DFT results

formula	space group	case	functional	remark	result
zincblende SnGe	-	biaxial ε∥ = -1.5%, (001) plane	PET-OMAD-S (machine-learned potential)	-	energy relative to the unstrained cell 3.116 meV/atom; mean in-plane stress, positive in tension -1.169 GPa
LiNi3Cu3Sn	Amm2	biaxial ε∥ = -2.4%, (100) plane	SevenNet-0 (machine-learned potential)	-	energy relative to the unstrained cell 10.53 meV/atom; mean in-plane stress, positive in tension -6.132 GPa
PbSn	R-3m	biaxial ε∥ = +1.5%, (10-10) plane	MACE-MPA-0 (machine-learned potential)	-	energy relative to the unstrained cell 1.881 meV/atom; mean in-plane stress, positive in tension 0.675 GPa
wurtzite AlAs	P63mc	-1% biaxial strain in the (10-10) plane	AM05	-	energy relative to the unstrained cell 2.094 meV/atom; mean in-plane stress, positive in tension -1.458 GPa
Pb2HfSnO6	Pmm2	-1% biaxial strain in the (010) plane	PET-OMat-S (machine-learned potential)	-	energy relative to the unstrained cell 2.087 meV/atom; mean in-plane stress, positive in tension -2.397 GPa
HgZnS2	Cm	biaxial ε∥ = -1.5%, (010) plane	SevenNet-l3i5 (machine-learned potential)	-	energy relative to the unstrained cell 2.767 meV/atom; mean in-plane stress, positive in tension -1.246 GPa
IrPtSi2	P21/m	+2% biaxial strain in the (010) plane, other dimensions held	MACE-MPA-0 (machine-learned potential)	-	energy relative to the unstrained cell 16.22 meV/atom; mean in-plane stress, positive in tension 8.219 GPa
PbSn4S5	I4/mmm	biaxial ε∥ = -1.5%, (001) plane	DFT-PBEsol	-	energy relative to the unstrained cell 6.021 meV/atom; mean in-plane stress, positive in tension -2.702 GPa
ZrPtSe3Te	-	two-dimensional (2D) nanosheet, in-plane εxx = εyy = +1%	CHGNet 0.3.0 (machine-learned potential)	-	energy relative to the unstrained cell 0.594 meV/atom; mean in-plane stress, positive in tension 0.234 N/m
CuPb4Se4S4	R3m	+2.4% biaxial strain in the (0001) plane, other dimensions held	PET-MAD-S 1.6 (machine-learned potential)	-	energy relative to the unstrained cell 8.488 meV/atom; mean in-plane stress, positive in tension 2.002 GPa
Cd5Sn	R32	+2% biaxial strain in the (0001) plane, other dimensions held	DFT-PBEsol	doubtful	energy relative to the unstrained cell 0.737 meV/atom
Fe3Co2Ni7	P-4m2	biaxial ε∥ = +1.2%, (001) plane	MEAM (force field)	-	energy relative to the unstrained cell 2.655 meV/atom; mean in-plane stress, positive in tension 3.076 GPa
HfSn3O8	Pm	uniaxial strain ε = +1.6% along [100]	DFT-PBE	-	energy relative to the unstrained cell 0.154 meV/atom; uniaxial stress, positive in tension 0.146 GPa
zincblende SiGe	F-43m	under +5.4% shear between [110] and [001]	Tersoff (force field)	-	energy relative to the unstrained cell 13.42 meV/atom; shear stress 3.726 GPa
MgZnO2	P3m1	-4.5% biaxial strain in (0001), no Poisson relaxation	DFT-PBEsol	-	energy relative to the unstrained cell 52.74 meV/atom; mean in-plane stress, positive in tension -16.93 GPa
MgZnSe2	P3m1	biaxial ε∥ = +0.8%, (0001) plane	PBEsol+D3(BJ)	-	energy relative to the unstrained cell 0.884 meV/atom; mean in-plane stress, positive in tension 0.721 GPa
Ta2NbMoP4	P3m1	biaxial ε∥ = +4.5%, (0001) plane	PET-OMAD-S (machine-learned potential)	-	energy relative to the unstrained cell 41.75 meV/atom; mean in-plane stress, positive in tension 9.569 GPa
AuAgHg2	Pmm2	-2.25% biaxial strain in (001), no Poisson relaxation	vdW-DF-cx	doubtful: it includes the strain energy of another functional's geometry	energy relative to the unstrained cell 24.88 meV/atom
ZrSiC2	R3m	uniaxial ε_[0001] = +2.25%, ε⊥ = 0	DFT-r2SCAN	-	energy relative to the unstrained cell 7.565 meV/atom; uniaxial stress, positive in tension 7.887 GPa
Zr3CN	R3c	biaxial ε∥ = -1%, (10-10) plane	PET-OMAD-S (machine-learned potential)	-	energy relative to the unstrained cell 2.901 meV/atom; mean in-plane stress, positive in tension -3.279 GPa
W2Se3Te	-	sheet, -3% uniaxial strain in its plane, at right angles to a shortest lattice vector	PET-OMat-S (machine-learned potential)	-	energy relative to the unstrained cell 9.459 meV/atom; uniaxial stress, positive in tension -3.088 N/m
Na2Zn2O3	P21/c	-3.6% biaxial strain in (100), no Poisson relaxation	CHGNet 0.3.0 (machine-learned potential)	-	energy relative to the unstrained cell 16.42 meV/atom; mean in-plane stress, positive in tension -5.984 GPa
Ba2Cu2PSb	P-6m2	biaxial ε∥ = +2%, (0001) plane	PET-OMAD-S (machine-learned potential)	-	energy relative to the unstrained cell 6.286 meV/atom; mean in-plane stress, positive in tension 2.052 GPa
Ga2ScInO6	R3	biaxial ε∥ = -3%, (0001) plane	PET-OMat-S (machine-learned potential)	-	energy relative to the unstrained cell 24.13 meV/atom; mean in-plane stress, positive in tension -11.66 GPa